First-principles data

r2SCAN predicts that MnScInS4 in Imma has a Bader partial charge averaged over Mn sites of 1.31 e, a Bader partial charge averaged over Sc sites of 1.90 e, a Bader partial charge averaged over In sites of 1.38 e and a Bader partial charge averaged over S sites of -1.15 e.